Computed values

[PET-OMat-S (machine-learned potential)] Ta2NbIn2Se6 (space group C2, No. 5), Pb_Ta center, substituted fraction x = 1/6: substitution energy = 3.1 eV